Relaxed structures from a DFT study of an Al vacancy near the interface of Si3N4 on the polar faces of Al0.25Ga0.75N

They can include metastable forms and reference structures, such as a clean host or a free molecule. Learned potentials proposed many of the starting structures, and made any amorphous part.

A periodic cell (Al39Ga110H42N292Si100, charge +2, net moment 1 μB), relaxed in HSE06:
583
Lattice="11.0371 11.4701 0 -11.9201 11.4701 0 -0.3003 -0.2072 23.7841" pbc="T T T"
H -4.243 10.373 0.019
H 7.795 10.322 0.059
N 0.033 6.698 0.507
N -1.732 12.693 0.469
N -0.398 18.098 0.544
N -2.321 4.469 0.661
N -2.754 15.896 0.677
N 0.739 3.669 0.804
N 2.141 8.938 0.832
N -0.924 9.723 0.82
N -7.303 11.123 0.774
N 4.362 11.102 0.764
N -4.96 13.471 0.797
N 6.543 13.483 0.78
N -8.139 14.193 0.819
N 3.379 14.197 0.825
N 0.307 14.999 0.831
N -5.84 16.51 0.762
N 5.636 16.52 0.761
N 1.667 20.384 0.848
N -3.184 7.436 0.901
N -6.255 8.072 0.918
N 5.292 8.091 0.91
N 1.209 11.903 0.947
N -3.612 18.852 0.925
N -1.352 21.106 0.873
N 3.119 5.855 0.953
N -4.049 10.464 1.004
N 7.68 10.516 1.048
N 2.656 17.282 0.954
Ga -3.197 13.977 1.237
Ga 1.791 7.085 1.347
Ga -1.337 7.898 1.316
Al -2.249 10.994 1.312
N -10.571 11.938 1.259
Ga 2.519 4.143 1.393
Ga -0.507 4.922 1.365
Ga -3.669 5.668 1.424
Al 4.777 6.303 1.449
Al 0.84 10.21 1.414
Ga 6.169 11.741 1.399
Ga -5.433 11.779 1.428
Ga 2.936 12.367 1.431
Al -0.036 13.154 1.35
Ga 8.069 14.273 1.407
Ga -6.264 14.68 1.395
Ga 5.19 14.688 1.393
Ga -0.975 16.328 1.4
Ga -4.101 17.045 1.45
Ga 1.343 18.51 1.388
Ga -1.777 19.27 1.364
Ga -4.51 8.675 1.545
Ga 7.033 8.685 1.541
Ga -7.594 9.354 1.509
Ga 3.919 9.353 1.484
Ga -8.672 12.458 1.506
Ga 2.123 15.573 1.458
Al 4.308 17.762 1.459
Al 0.362 21.556 1.498
Al 9.44 10.872 1.667
N 0.225 0.874 1.893
N 0.367 1.509 3.201
N -2.261 10.938 3.228
N -3.14 13.983 3.245
N -2.678 2.515 3.285
N -0.524 4.833 3.287
N -3.653 5.55 3.345
N -1.376 7.839 3.278
N 0.86 10.079 3.319
N -0.086 13.222 3.266
N 5.225 14.785 3.349
N -0.96 16.303 3.311
N -1.817 19.289 3.321
N 2.569 4.043 3.359
N 4.826 6.33 3.368
N 1.728 7.115 3.35
N -4.534 8.619 3.449
N 6.949 8.612 3.446
N -7.584 9.315 3.43
N 3.901 9.324 3.409
N -5.409 11.678 3.369
N 6.109 11.662 3.352
N -8.447 12.411 3.415
N 3.06 12.423 3.375
N -6.277 14.789 3.352
N 2.133 15.518 3.402
N -4.101 17.012 3.369
N 4.384 17.796 3.374
N 1.292 18.559 3.38
N 0.428 21.483 3.38
N 9.225 10.873 3.462
Ga 0.805 3.491 3.84
Al 3.033 5.825 3.89
Ga -0.933 9.649 3.923
Ga 1.245 11.914 3.913
Ga -1.827 12.711 3.937
Ga -4.932 13.487 3.929
Al 2.604 17.282 3.933
Ga -2.266 4.322 3.975
Ga -0.029 6.606 3.979
Ga -3.145 7.355 3.973
Al -6.258 8.074 4.021
Al 5.21 8.073 4.009
Al 2.137 8.854 3.986
Ga -4.029 10.442 3.97
Ga 7.415 10.402 4.046
Ga 4.347 11.139 4.027
Ga -10.178 11.812 4.038
Ga 9.64 12.682 4.017
Ga 6.526 13.462 3.963
Ga -8.029 14.233 3.992
Ga 3.455 14.219 3.992
Ga 0.359 14.978 3.969
Ga -2.724 15.747 3.955
Al -5.842 16.523 3.974
Al 5.648 16.525 3.973
Ga -0.471 18.046 4.014
Ga -3.6 18.798 3.995
Al 1.72 20.276 4.034
Ga -7.126 11.134 4.05
Ga -1.343 21.042 4.056
N 0.76 3.492 5.83
N 2.99 5.827 5.824
N -1.383 1.223 5.931
N -2.234 4.293 5.904
N -0.032 6.542 5.925
N -3.143 7.354 5.905
N -6.283 8.12 5.896
N 5.189 8.119 5.888
N -9.307 8.83 5.925
N 2.163 8.844 5.886
N -0.944 9.642 5.873
N -4.058 10.451 5.918
N 1.253 11.923 5.884
N -1.825 12.69 5.888
N -4.938 13.422 5.898
N 6.543 13.415 5.912
N -8.032 14.207 5.927
N 3.455 14.212 5.928
N 0.334 15.003 5.92
N -2.672 15.761 5.901
N -5.819 16.503 5.857
N 5.669 16.504 5.854
N 2.561 17.3 5.854
N -3.589 18.821 5.925
N 7.408 10.44 5.973
N -7.111 11.119 5.994
N 4.37 11.123 5.977
N -10.223 11.898 5.953
N -0.471 18.011 5.957
N -1.37 21.091 5.966
Ga -2.726 2.499 6.536
Ga 2.553 4.036 6.493
Al -0.487 4.779 6.495
Ga -3.609 5.56 6.504
Ga -6.703 6.311 6.522
Ga 4.762 6.307 6.508
Al 1.721 7.084 6.477
Ga -1.362 7.863 6.528
Ga -4.499 8.64 6.507
Ga 6.963 8.62 6.533
Al -7.575 9.351 6.541
Al 3.891 9.356 6.519
Ga 0.831 10.137 6.543
Ga -2.266 10.909 6.541
Al -5.37 11.678 6.538
Ga -3.161 13.958 6.514
Ga -6.257 14.722 6.535
Ga 5.221 14.726 6.542
Ga 2.125 15.508 6.529
Al -0.94 16.252 6.533
Ga -4.054 17.012 6.504
Al 1.284 18.541 6.513
Ga 0.389 1.728 6.584
Ga -10.633 10.108 6.617
Ga 9.205 10.896 6.577
Al 6.093 11.672 6.562
Ga -8.452 12.428 6.594
Ga 3.008 12.425 6.563
Ga -0.058 13.196 6.557
Ga -1.813 19.306 6.576
N -0.48 4.771 8.393
N -3.65 5.547 8.433
N 1.724 7.085 8.367
N -4.53 8.618 8.447
N -7.552 9.319 8.424
N 3.919 9.32 8.408
N -5.384 11.678 8.438
N -0.931 16.246 8.424
N -4.097 17.011 8.435
N 1.285 18.55 8.394
N 0.418 1.69 8.538
N -2.725 2.494 8.465
N 2.6 3.994 8.458
N -6.65 6.306 8.476
N 4.819 6.304 8.467
N -1.371 7.898 8.467
N 6.94 8.61 8.465
N 0.845 10.181 8.514
N -2.267 10.905 8.491
N 9.209 10.903 8.516
N 6.088 11.68 8.452
N -8.495 12.461 8.542
N 2.979 12.462 8.522
N -0.027 13.16 8.524
N -3.166 13.961 8.453
N -6.295 14.745 8.489
N 5.188 14.748 8.492
N 2.168 15.466 8.484
N -1.819 19.36 8.503
N -10.627 10.174 8.563
Ga -2.274 4.307 9.024
Ga -0.038 6.589 9.016
Ga -3.161 7.354 9.018
Al -6.249 8.079 9.036
Al 5.213 8.078 9.032
Ga -2.725 15.768 9.033
Al -5.819 16.494 9.05
Ga -0.478 18.053 9.042
Ga -3.614 18.811 9.033
Ga -1.394 1.227 9.121
Ga 0.844 3.509 9.135
Al -5.37 5.025 9.056
Ga 3.014 5.802 9.08
Ga -9.313 8.835 9.13
Ga 2.15 8.845 9.105
Ga -4.049 10.401 9.087
Ga 7.418 10.396 9.096
Ga -7.163 11.122 9.078
Ga 4.3 11.122 9.07
Ga -1.834 12.696 9.109
Ga -4.942 13.462 9.094
Ga 6.532 13.462 9.103
Al -8.027 14.224 9.104
Al 3.453 14.218 9.106
Ga 0.4 14.972 9.135
Ga 2.584 17.27 9.098
Ga -0.919 9.683 9.188
Al -10.199 11.915 9.19
Al 1.273 11.913 9.166
Ga -1.365 21.147 9.213
N -2.28 4.31 10.945
N -5.348 4.992 10.946
N -0.019 6.63 10.942
N -3.132 7.375 10.925
N -6.261 8.076 10.92
N 5.204 8.077 10.916
N -5.797 16.463 10.941
N -3.583 18.84 10.935
N 2.959 5.831 11.028
N -4.046 10.404 11.048
N -7.214 11.039 11.014
N 4.256 11.037 11.006
N -8.023 14.232 11.003
N 3.459 14.226 11.004
N -2.728 15.775 10.954
N 2.528 17.301 11.04
N -0.458 18.099 10.96
N -1.413 1.289 11.057
N 0.817 3.491 11.126
N -9.293 8.789 11.085
N 2.172 8.796 11.073
N 7.423 10.401 11.052
N -10.235 11.919 11.109
N 1.243 11.913 11.089
N -1.853 12.757 11.05
N -4.885 13.445 11.062
N 6.591 13.443 11.065
N 0.377 14.957 11.128
N -0.923 9.745 11.207
N -1.365 21.215 11.221
Ga -0.511 4.859 11.524
Ga 4.776 6.263 11.549
Ga -0.955 16.322 11.531
Al -2.698 2.577 11.567
Ga -3.617 5.615 11.579
Ga -6.692 6.264 11.56
Ga -1.378 7.891 11.605
Ga -4.491 8.59 11.568
Ga 6.975 8.585 11.565
Al -7.546 9.254 11.61
Al 3.919 9.255 11.601
Ga -5.452 11.63 11.593
Ga 6.015 11.629 11.59
Al -0.09 13.17 11.648
Al -3.135 14.041 11.578
Ga -6.254 14.694 11.627
Ga 5.223 14.694 11.632
Ga -4.065 17.077 11.585
Ga -1.825 19.357 11.607
Al 0.348 1.707 11.652
Al 1.667 7.062 11.673
Ga -8.44 12.432 11.713
Ga 3.03 12.429 11.706
Al 1.23 18.527 11.681
Ga 2.6 4.053 11.783
Ga -2.346 11.02 11.754
Ga 9.123 11.018 11.753
Ga 2.161 15.518 11.783
Ga -10.531 10.103 11.858
Ga 0.939 10.108 11.863
H 0.209 1.543 13.235
H -0.207 12.975 13.227
H -8.187 12.599 13.293
H 3.273 12.596 13.291
N -2.557 2.952 13.369
N 5 6.101 13.444
N -5.816 11.488 13.425
N 5.633 11.484 13.42
N -2.975 14.411 13.383
N -0.681 5.186 13.455
N -3.399 5.77 13.493
N -6.461 6.098 13.456
N -1.482 7.803 13.502
N -4.493 8.275 13.457
N 6.971 8.271 13.451
N -1.128 16.661 13.456
N -3.851 17.228 13.498
N -1.935 19.272 13.496
N 1.39 7.146 13.551
N -7.409 8.672 13.556
N 4.048 8.683 13.552
N 0.948 18.615 13.551
N 2.933 4.281 13.664
N -6.35 14.611 13.729
N 5.119 14.607 13.729
N 2.502 15.753 13.658
N -9.862 9.819 13.783
N 1.566 9.826 13.814
N -2.893 11.472 13.806
N 8.557 11.474 13.787
H -0.016 4.526 13.875
Si -2.333 4.563 13.924
H -7.21 9.606 13.947
H 4.256 9.617 13.938
H -5.381 14.874 13.941
H 6.09 14.857 13.946
Si -2.772 16.029 13.931
H -0.465 15.996 13.88
Si -3.08 7.408 14.01
Si -5.981 7.606 14.044
Si 5.478 7.608 14.034
Si -3.533 18.871 14
Si -0.214 6.825 14.117
Si -0.661 18.3 14.111
Si -7.378 16.124 14.208
Si 4.103 16.122 14.213
H 0.437 2.685 14.299
Si 2.377 8.343 14.313
H 9.304 10.985 14.329
H 0.007 14.12 14.315
Si 1.953 19.799 14.303
H -2.155 10.979 14.358
Si -6.298 12.824 14.444
Si 5.147 12.821 14.44
Si -4.515 11.191 14.487
Si 6.938 11.193 14.476
Si 8.372 13.195 14.536
Si -3.073 13.194 14.566
N 0.553 3.379 15.049
N 0.11 14.861 15.017
Si 2.177 3.905 15.139
Si -10.527 10.61 15.062
Si 0.895 10.605 15.108
N -4.652 12.859 15.147
N 6.803 12.86 15.133
Si 1.727 15.384 15.124
N -10.342 12.286 15.308
N 1.082 12.278 15.377
N -1.206 22.137 15.428
N -0.807 10.654 15.535
N -2.285 4.319 15.594
N -2.722 15.785 15.6
N -1.398 1.833 15.722
N 5.68 7.66 15.746
N -3.012 7.851 15.722
N -8.53 14.234 15.711
N 2.921 14.223 15.707
N -3.464 19.325 15.704
N -5.786 7.657 15.758
N -4.883 10.183 15.791
N 6.583 10.188 15.784
N -7.244 11.956 15.765
N 4.208 11.954 15.766
N -1.821 13.311 15.772
N -0.394 6.759 15.876
N -7.218 16.333 15.936
N 4.252 16.318 15.944
N -0.834 18.256 15.862
Si -0.061 0.838 15.986
Si -0.892 3.446 16.025
N 2.802 8.045 16.009
N -8.671 8.055 16.003
Si -1.307 14.934 16.03
Si -0.539 12.282 16.134
Si -8.868 12.667 16.121
Si 2.575 12.661 16.141
H -2.45 5.114 16.194
H -2.893 16.576 16.203
N 1.934 5.233 16.29
Si -4.442 8.594 16.293
Si 7.027 8.594 16.271
N 1.498 16.733 16.253
Si -7.104 7.943 16.744
Si 4.371 7.945 16.742
N 1.282 10.028 16.748
N -10.187 10.055 16.722
Si -2.119 19.057 16.729
Si -1.668 7.584 16.751
Si -6.199 10.878 16.773
Si 5.26 10.882 16.763
Si -7.355 14.841 16.832
Si 4.082 14.83 16.835
H -5.484 13.532 16.91
H 5.963 13.542 16.913
Si 0.479 5.736 17.024
Si 0.043 17.228 17.003
Si 3.449 5.415 17.056
Si 2.992 16.88 17.052
Si -0.813 21.695 17.054
Si -0.366 10.205 17.152
Si -8.97 9.178 17.423
Si 2.508 9.171 17.442
N -7.237 9.592 17.368
N 4.239 9.591 17.371
N -0.467 4.136 17.51
N -0.86 15.698 17.472
N -6.2 13.85 17.568
N 5.243 13.853 17.57
N -0.15 0.382 17.71
H -4.663 6.058 17.683
H -5.121 17.56 17.733
N -1.612 20.419 17.734
N -1.171 8.915 17.795
N 2.139 12.84 17.786
N -9.319 12.855 17.76
N -0.589 11.79 17.863
N -2.523 17.93 17.945
N 3.608 18.188 17.95
N -2.065 6.432 17.953
N 4.059 6.725 17.955
N -4.398 8.775 18.013
N 7.081 8.785 17.987
N -5.064 11.603 18.03
N 6.397 11.621 18.014
N 3.545 4.034 18.061
N 3.05 15.493 18.06
H -9.807 12.095 18.203
H 1.571 12.109 18.185
N 0.604 6.738 18.448
N 0.156 18.235 18.434
H -3.156 13.626 18.474
Si -3.547 6.021 18.64
Si -4.111 10.37 18.738
Si 7.368 10.382 18.679
Si -3.987 17.499 18.67
Si -9.203 14.229 18.766
Si 2.226 14.216 18.788
Si -1.861 15.378 18.91
Si -1.454 3.942 18.954
Si -5.994 12.774 19.002
Si 5.442 12.779 18.993
H 8.126 13.637 18.972
N -2.276 13.695 18.978
Si -1.045 0.638 19.111
N -3.145 4.443 19.203
Si -0.908 6.54 19.244
N -9.364 8.858 19.163
N 2.108 8.858 19.185
N -3.559 15.934 19.212
Si -1.352 17.996 19.223
N 9 10.689 19.28
Si -1.561 12.17 19.274
N -1.973 2.167 19.371
N -2.502 10.683 19.358
Si -1.787 20.78 19.436
Si -1.367 9.316 19.491
Si -4.984 8.137 19.572
Si 6.512 8.161 19.558
Si 4.286 6.309 19.673
Si 3.812 17.777 19.666
N 1.361 3.085 19.8
Si 1.611 7.28 19.785
N -6.906 11.415 19.812
N 4.54 11.432 19.798
N 0.864 14.519 19.829
Si 1.155 18.756 19.778
N -0.55 5 19.945
N -0.989 16.467 19.937
N -8.073 13.774 19.955
N 3.379 13.772 19.962
N -6.486 16.406 20.043
N 4.958 16.399 20.03
N 2.578 5.887 20.128
N -3.989 6.864 20.1
N -6.591 7.942 20.124
N 4.909 7.967 20.116
N 6.662 9.799 20.138
N 2.112 17.352 20.126
N -4.408 18.385 20.12
N -1.593 7.796 20.177
N -4.839 9.761 20.182
N -5.51 13.979 20.226
N 5.958 13.992 20.217
N -2.007 19.278 20.152
Si -4.432 4.127 20.286
N -9.733 11.805 20.308
Si -4.808 15.549 20.3
N -0.02 9.9 20.449
Si -9.742 10.082 20.388
Si 1.725 10.077 20.426
N 1.695 11.803 20.364
N -0.452 21.395 20.383
Si 1.152 4.688 20.464
Si 0.684 16.147 20.468
Si 4.804 9.782 20.637
Si -8.111 12.218 20.636
Si -7.016 14.86 20.609
Si 4.435 14.852 20.613
N -0.377 0.973 20.735
Si -6.692 9.755 20.658
Si 3.328 12.214 20.65
Si 1.207 1.64 20.828
Si 0.681 13.085 20.903
H -0.82 22.182 20.92
H -0.379 10.712 20.964
N -0.938 12.425 20.997
Si -2.796 7.39 21.323
H 0.152 8.225 21.347
Si -3.21 18.917 21.319
H -0.298 19.714 21.346
Si -1.832 1.642 21.352
N 0.694 7.362 21.385
N 0.255 18.861 21.404
N -8.346 9.9 21.511
N 3.172 9.922 21.515
Si 7.286 10.186 21.712
Si -4.224 10.102 21.78
N 8.004 11.92 21.853
N -4.172 4.37 22.026
N -3.554 11.757 22.022
N -4.577 15.822 22.039
N 0.759 4.809 22.157
N -1.944 6.04 22.205
N -3.298 8.745 22.189
N 8.252 8.86 22.156
N 5.581 10.234 22.232
N 0.328 16.318 22.183
N -2.38 17.551 22.222
N -1.449 3.038 22.296
N -5.963 10.163 22.275
H -4.364 12.312 22.314
N -7.854 12.426 22.317
N 3.628 12.44 22.327
H 7.247 12.449 22.299
N -7.423 15.124 22.265
N 4.041 15.137 22.264
N 1.653 2.263 22.378
H -6.065 6.174 22.397
H 5.446 6.159 22.401
Si -2.118 12.744 22.373
N 1.216 13.783 22.392
N -1.82 14.53 22.379
Si -0.162 6.236 22.484
Si -0.609 17.73 22.492
Si -2.563 4.443 22.66
Si -2.968 15.907 22.688
Si -7.457 10.843 22.802
Si 4.087 10.867 22.795
Si -6.169 16.238 22.789
Si 5.281 16.255 22.787
Si 0.373 3.328 22.926
Si -8.513 13.888 22.879
Si 2.959 13.899 22.887
Si -0.083 14.837 22.891
H 1.907 8.72 23.596
H -1.263 9.495 23.582
H 1.429 20.152 23.612
H -1.813 20.926 23.645
H -3.54 7.419 23.677
H -6.525 7.916 23.683
H 5.015 7.92 23.674
H -3.951 18.767 23.697
